Simulation summary

Within r2SCAN+rVV10, C14H17FO4 in P-1 is found to have a mean electron effective mass of 5.20 electron masses. Within r2SCAN+rVV10, Tl3Mg2PaSe6 in C2/m is found to have a mean electron effective mass of 46.00 electron masses. GaKP2S7 in C2 was studied in DFT (r2SCAN), where its mean electron effective mass equals 2.40 electron masses. the barium europium niobium oxide Ba2EuNbO6 in C2/c was studied in DFT (r2SCAN), where its mean electron effective mass equals 9.10 electron masses. CaFSe2Y in P4/nmm was studied in DFT (r2SCAN), where its mean electron effective mass equals 0.36 electron masses. the rubidium calcium manganese fluoride Rb3CaMn2F9 in P-3m1 was studied in r2SCAN+U, where its mean electron effective mass equals 0.51 electron masses. Within r2SCAN+rVV10, CsAgMnTe2 in Cmme is found to have a mean electron effective mass of 0.61 electron masses. the thallium samarium bismuth selenide Tl3SmBi2Se6 in C2/m was studied in r2SCAN+rVV10, where its mean electron effective mass equals 0.24 electron masses.